* Ca3Cu4Si2 (010) (space group C2/m, monoclinic), 6.0 Å slab: DFT (r2SCAN) surface energy 1.19 J/m²
* hieratite (K2SiF6): DFT (PBEsol) mean electron effective mass 0.56 electron masses
* BaFeTeO6 (space group P312, trigonal): HISS (remark: doubtful: the run may have ended in a false, metastable or unconverged electronic or spin state) net magnetic moment 0.22 μB per atom
* BeZn4Te5 (space group I-4, tetragonal): DFT-LDA (remark: doubtful: it includes the strain energy of another functional's geometry) formation energy -0.37 eV per atom
* Cu2Pd8Pt (space group C2/m, monoclinic): MACE-MPA-0 (machine-learned potential) bulk modulus 156 GPa
* Ti2VSe6 (space group C2/m, monoclinic), free-standing 2D crystal, thickness of 2 layers: rVV10 work function 5.51 eV
* HfSe3, neutral Vac_Se defect (4-fold site) in a sheet, hafnium-rich, 32 atoms/cell: hybrid DFT (HSE06) (remark: doubtful: it includes the strain energy of another functional's geometry) formation energy 1.63 eV
* Nb2Co7, (001) film, about 12 Å thick: DFT (r2SCAN) (remark: doubtful) work function 4.80 eV